DFT results

- trigonal Al₃P₂As (space group P3m1): GFN1-xTB (tight binding) arithmetic mean of the Voigt and Reuss shear moduli 34.53 GPa, VRH Young's modulus 88.83 GPa, elastic modulus C11 123.6 GPa, elastic modulus C12 46.45 GPa, elastic modulus C13 38.02 GPa, elastic modulus C33 131.4 GPa
- Rh4Bi4Se3S (space group R3), +0.8% uniaxial strain along [11-20]: r²SCAN average volume per atom 21 A^3/atom
- stannite-type CdCu₂SiTe₄: r²SCAN average volume per atom 28 A^3/atom
- orthorhombic AgYCaSSe₂ (space group Cmcm): GGA-PBEsol average volume per atom 22 A^3/atom
- SrGeAs2O8 (space group C2/m): G0W0+BSE index of refraction at 589 nm (excitons included) 1.773
- Co4GeSi (space group P4/mmm), on the lattice of Pt4GeSi: GGA-PBEsol lowest zone-centre optic mode frequency (negative when imaginary) -53.04 cm^-1
- tetragonal ordered In₀.₂₅Ga₀.₅Al₀.₂₅As (space group I4̄): HSE theoretical minimum direct band gap 1.440 eV
- rhombohedral TiZnF₆ (space group R3̄): r2SCAN+D3(BJ) total (electronic + ionic) dielectric constant 9
- rhombohedral ordered In₀.₃₇₅Ga₀.₆₂₅P₀.₂₅As₀.₇₅ (space group R3m), P = 2 GPa: MACE-MPA-0 (machine-learned potential) lowest zone-centre optic mode frequency (negative when imaginary) 24.57 cm^-1
- orthorhombic ordered K₀.₅Na₀.₅CaClBr₂ (space group Amm2): TM average volume per atom 28 A^3/atom
- Mg2ScWS3O3 (space group P1): r²SCAN formation energy from the elements -2.0 eV/atom
- tetragonal AlZr₂Y (space group P4/mmm): vdW-DF-cx (remark: doubtful) Fermi velocity averaged over the Fermi surface 2.289 10⁵ m/s
- orthorhombic Mg₃TeS₂ (space group Cmc2₁): GGA-PBEsol average volume per atom 26 A^3/atom
- monoclinic ZnCu₂GeS₃Te (space group Cm), shear strain of +1.5% between the [001] and [010] directions: HSE (remark: without LO-TO splitting) highest phonon wavenumber at q = 0 (without LO–TO splitting) 369 cm^-1
- cubic Al₂CuNi (space group Fm3̄m): GGA-PBEsol ΘD (elastic) 482.3 K
- ZrW2Mo2C5 (space group P3m1): OFR2 formation energy from the elements -0.2 eV/atom
- orthorhombic InSc₂YN₄ (space group Pmm2), (010) biaxial strain, ε = -1%: SCAN0 theoretical minimum direct band gap 2.881 eV
- hexagonal BiZr₃ (space group P6₃/mmc): MS1 average volume per atom 23 A^3/atom
- tetragonal CdBaSr₂ (space group P4mm): GGA-PBEsol lowest zone-centre optic mode frequency (negative when imaginary) 52.05 cm^-1
- orthorhombic ordered Sn₀.₅Ge₀.₅ (space group Cmc2₁): HSE theoretical band gap Eg 0.0 eV
- monoclinic TlSbCl₆ (space group C2/m): r²SCAN (remark: doubtful) CBM effective mass 1.38 m₀
- rhombohedral AcOH (space group R3̄m): r²SCAN lowest zone-centre optic mode frequency (negative when imaginary) 75.96 cm^-1, orientationally averaged electronic relative permittivity εr,∞ 4.043, long-wavelength refractive index n∞ averaged over polarisation directions 2.011, extraordinary minus ordinary refractive index -0.004
- hexagonal SnInTi₆ (space group P6̄m2): r²SCAN electrical resistivity at 300 K 94 μΩ cm
- orthorhombic Pd₂Nb₅Hf (space group Immm), (100) biaxial strain, ε = +2%: GGA-PBEsol average volume per atom 17 A^3/atom